Within a learned potential (on structures that it relaxed and DFT didn't), B2CaLi4O6 (Pnnm, #58) (ion: Li, by: vacancy, directions: 1) is found to have a MLIP migration energy for vacancy-mediated Li diffusion along the most favorable pathway of 0.28 eV.
AsBrLi6O5 (F-43m, #216) (ion: Li, by: vacancy, directions: 1) was studied in a learned potential (on structures that it relaxed and DFT didn't), where its MLIP migration energy for vacancy-mediated Li diffusion along the most favorable pathway equals 0.33 eV.